DFT results

[r²SCAN] C substituting for Si at the coincidence interface of tetragonal MoSi2(110) with Ru(0001), most stable site, one solute atom per 1.24 nm², matched at 7:19 surface cells, rotated by 4.2°, Ru strained by 1.6% and 1.3% (remark: an idealized interface, with no sites tried inside the Ru): shortest C-Si distance from the solute = 1.91 Å, shortest C-Ru distance from the solute = 2.04 Å, shortest C-Mo distance from the solute = 2.31 Å, Bader charge of the C solute = -1.34 e, Voronoi volume of the C solute = 11.5 Å³